Compound & Space group & Case & Method & Remark & Result & observed \\
\hline
Sr2Zn3Ge & Cm & - & r2SCAN meta-GGA & - & calculated density 5.29 g/cm3; energy above the convex hull of competing phases 58 meV/atom; cohesive energy per atom 2.37 eV atom⁻¹; electronic density of states at the Fermi level N(E$_{F}$) 0.44 per eV per atom & - \\
SrTaN$_{2}$ & R$\bar{3}$m, #166 & - & r2SCAN meta-GGA & - & atomic volume 13.2 Å3/atom & - \\
CaSnO$_{3}$ & I4/mcm, #140 & (310) surface plane & r2SCAN meta-GGA & perhaps lowered by a distortion & surface energy per unit area 1.40 J/m² & - \\
2H-CuFeO2 & P63/mmc & - & r2SCAN meta-GGA & - & calculated density 5.55 g/cm3; energy above the convex hull of competing phases 32 meV/atom; cohesive energy per atom 4.78 eV atom⁻¹ & CuFeO2 (delafossite, R-3m): density = 5.41 g/cm³ \\
HfTa$_{2}$N & P4/nmm, #129 & - & Ziman's formula (on r2SCAN's electron-phonon coupling, with PBEsol's spin-orbit correction) & - & d ln ρ$_{e}$-ph/dT at T = 300 K (r2SCAN, SOC-corrected where applicable) 0.364 % per K & - \\
K$_{2}$SnO$_{3}$ & Pnma, #62 & - & r2SCAN, without spin-orbit coupling, over all directions & - & CBM effective mass 0.45 mₑ & - \\
PrRe$_{2}$Si$_{2}$ & Imma, #74 & - & isotropic Eliashberg theory in r2SCAN & - & superconducting critical temperature T$_{c}$ (isotropic Migdal–Eliashberg, r2SCAN) 0.0 K & - \\
CuHgInTe3 & C2221 & - & r2SCAN meta-GGA & - & atomic volume 31.9 Å3/atom & - \\
ZnAlAsSe & R3m, #160 & - & r2SCANh & - & calculated direct band gap 2.55 eV; calculated density 4.50 g/cm3; energy above the convex hull of competing phases 3 meV/atom & - \\
Ruddlesden–Popper Sr$_{3}$Ti$_{2}$O$_{7}$ & I4/mmm, #139 & - & DD-r2SCANH with spin-orbit coupling & - & difference between the lowest direct and fundamental band gaps (E$_{dir}$ − E$_{g}$) in DD-r2SCANH 0.26 eV & - \\
Zr2CuSb3 & P21/m & - & r2SCAN+rVV10, for the best-conducting or the mean polarisation & above a zero of ε1 at 0.33 eV that is too damped to count & lowest plasmon energy for the most conductive or the average polarisation 16.81 eV & - \\
BaAgTeF & P4/nmm, #129 & - & HSE06 hybrid DFT & - & calculated E$_{g}$ 2.52 eV & - \\
Bi$_{2}$Ta$_{3}$S$_{6}$ & P6$_{3}$/mcm, #193 & - & r2SCAN meta-GGA & - & magnetic moment 0.00 Bohr magnetons per atom & - \\
ZrNi$_{5}$B$_{2}$ & Amm2, #38 & - & r2SCAN meta-GGA & - & E$_{f}$ -0.34 eV atom⁻¹ & - \\
Cu$_{2}$Al$_{2}$Te$_{3}$S & C2, #5 & - & PBEsol, with HSE06's band energies & - & acoustic-phonon contribution to the hole resistivity, to the nearest 5% 5 %; momentum relaxation time τ$_{m}$ for holes 85 fs; full-matrix-element hole mobility along the axis where it is largest 470 cm² V⁻¹ s⁻¹; absolute value of the Seebeck coefficient S at p = 10¹⁸ cm⁻³ (p-type, same model) 370 uV/K; valence-band DOS mass m*$_{DOS}$ based on HSE06 band energies 0.52 mₑ; hole weighted mobility μ$_{w}$ (mobility × DOS mass^(3/2)) 110 cm² V⁻¹ s⁻¹ & - \\
anti-Th3P4-type Nd$_{4}$Sb$_{3}$ & - & - & r2SCAN+rVV10 & - & B$_{0}$ 67 GPa & - \\
SrLa$_{5}$In$_{6}$ & Immm, #71 & - & r2SCAN meta-GGA & - & E$_{f}$ -0.62 eV atom⁻¹ & - \\
pyrite-type PtBi$_{2}$ & Pa$\bar{3}$, #205 & (110) surface plane & r2SCAN meta-GGA & - & surface energy per unit area 0.70 J/m² & - \\
zircon-type TaBO$_{4}$ & - & - & r2SCAN+rVV10 & - & low-frequency dielectric constant 14.1 & - \\
Cu$_{2}$HgSnTeS$_{3}$ & Cm, #8 & temperature: 300 & Boltzmann equation in PBEsol & without scattering by electrons & average lattice thermal conductivity at 300 K from the Boltzmann transport equation (PBEsol) 2.06 W/(m·K); lattice thermal conductivity along the least conductive direction at 300 K (BTE, PBEsol) 1.66 W/(m·K); κ$_{L}$,max/κ$_{L}$,min at 300 K from the PBEsol phonon BTE 1.37 & - \\
ilmenite-type NaBiO$_{3}$ & - & - & r2SCAN+U & - & magnetic moment 0.00 Bohr magnetons per atom & - \\
Ti$_{2}$Nb$_{2}$C$_{3}$ & C2/m, #12 & (201) surface plane & r2SCAN meta-GGA & - & work function φ 3.40 eV & - \\
GdNiAl & P$\bar{6}$2m, #189 & (11$\bar{2}$0) surface plane & r2SCAN meta-GGA & - & surface energy per unit area 1.41 J/m² & - \\
Sr3Al3N5 & P-1 & - & r2SCAN meta-GGA & - & calculated density 4.26 g/cm3; energy above the convex hull of competing phases -3 meV/atom; cohesive energy per atom 4.94 eV atom⁻¹ & - \\
Sc$_{3}$AlN$_{2}$ & P6$_{3}$/mmc, #194 & - & r2SCAN meta-GGA & - & MFP below which phonons contribute 50% of κ$_{lat}$ at 300 K (r²SCAN, BTE) 23.1 nm; four-phonon contribution to the total scattering rate of heat-carrying phonons at 300 K (BTE, r2SCAN) 7.4 %; κ$_{L}$(isotopically pure)/κ$_{L}$(natural) − 1 (r2SCAN, 300 K) 0.03 % & - \\
Na$_{4}$Ba$_{3}$P$_{4}$ & Immm, #71 & - & HSE06 with spin-orbit coupling & - & n-side electron DOS mass 1.43 mₑ; calculated minimum direct gap minus fundamental gap 0.13 eV & - \\
CuGePS & Pca2$_{1}$, #29 & - & r2SCANh & - & low-frequency dielectric constant 11.5 & - \\
InAlN$_{2}$ & Pna2$_{1}$, #33 & - & r2SCAN meta-GGA & - & calculated density 5.55 g/cm3; energy above the convex hull of competing phases 14 meV/atom; cohesive energy per atom 4.74 eV atom⁻¹ & - \\
TaCuAl & Amm2, #38 & (011) surface plane & r2SCAN meta-GGA & - & surface energy per unit area 2.39 J/m² & - \\
TiCuSn & P6$_{3}$mc, #186 & (10$\bar{1}$2) surface plane & r2SCAN+rVV10 & - & surface energy per unit area 1.54 J/m² & - \\
CaRh$_{2}$O$_{4}$ & Pnma, #62 & - & r2SCAN meta-GGA & - & E$_{f}$ -1.67 eV atom⁻¹ & - \\
Mg$_{2}$Si$_{2}$SbP$_{3}$ & C2, #5 & (101) surface plane & r2SCAN meta-GGA & - & surface energy per unit area 0.80 J/m² & - \\